Simulation summary

## ZnNiSe$_{2}$ (R$\bar{3}$m), (11$\bar{2}$0)-oriented surface, film 3.6 angstroms in thickness
r²SCAN results
surface formation energy: 0.45 J m⁻²

## GaAlNP (R3m), (11-20) surface, 3.5 Å film
PET-MAD-S 1.6 (machine-learned potential) results
surface formation energy: 0.47 J m⁻²

## ordered CoAs$_{0.5}$Sb$_{0.5}$ (Cm), (010)-oriented surface, film 11.0 angstroms in thickness
r²SCAN results
remark: doubtful: it includes the strain energy of another functional's geometry
surface formation energy: 1.20 J m⁻²

## BiNbLi$_{2}$O$_{6}$ (R$\bar{3}$), (11$\bar{2}$0)-oriented surface, film 7.9 angstroms in thickness
SevenNet-l3i5 (machine-learned potential) results
surface formation energy: 0.87 J m⁻²

## TiO2 (Pnma), (001) surface, 13.5 Å film
Buckingham (force field) results
surface formation energy: 0.73 J m⁻²
experiment: TiO2 (rutile, P42/mnm): mean surface energy = 2.2 J/m² (anhydrous surface)

## tetragonal zircon bismuth vanadate (I4$_{1}$/amd), (110)-oriented surface, film 7.8 angstroms in thickness
SevenNet-0 (machine-learned potential) results
surface formation energy: 0.51 J m⁻²

## rammelsbergite (nickel diarsenide), (010)-oriented surface, film 8.6 angstroms in thickness
MACE-MPA-0 (machine-learned potential) results
surface formation energy: 0.71 J m⁻²

## tantalum arsenide (I4$_{1}$md), (100)-oriented surface, film 3.5 angstroms in thickness
GGA-PBEsol results
remark: doubtful: it includes the strain energy of another functional's geometry
surface formation energy: 1.89 J m⁻²

## Zn5S2Te3 (R3m), (11-20) surface, 6.1 Å film
r²SCAN results
surface formation energy: 0.31 J m⁻²

## MoWGe$_{2}$Si$_{2}$ (C2/m), (110)-oriented surface, film 9.0 angstroms in thickness
r²SCAN results
remark: doubtful: it includes the strain energy of another functional's geometry
surface formation energy: 1.89 J m⁻²

## NiAs-type nickel(II) telluride (P6$_{3}$/mmc), (11$\bar{2}$0)-oriented surface, film 4.0 angstroms in thickness
GGA-PBE results
remark: doubtful: it includes the strain energy of another functional's geometry
surface formation energy: 0.28 J m⁻²

## scheelite-type hafnium germanate, (001)-oriented surface, film 10.6 angstroms in thickness
GGA-PBEsol results
remark: doubtful: it includes the strain energy of another functional's geometry
surface formation energy: 1.19 J m⁻²

## Cu$_{3}$Ni$_{2}$ (C2/m), (001)-oriented surface, film 8.0 angstroms in thickness
PET-OMat-S (machine-learned potential) results
surface formation energy: 2.39 J m⁻²

## PtMnSb (F$\bar{4}$3m), (110)-oriented surface, film 6.6 angstroms in thickness
GGA-PBE results
surface formation energy: 1.00 J m⁻²

## chalcopyrite silver gallium sulfide (I$\bar{4}$2d), (110)-oriented surface, film 4.1 angstroms in thickness
GGA-PBE results
surface formation energy: 0.28 J m⁻²

## wurtzite cadmium sulfide, (11$\bar{2}$0)-oriented surface, film 6.3 angstroms in thickness
SevenNet-l3i5+D3(BJ) (machine-learned potential) results
surface formation energy: 0.52 J m⁻²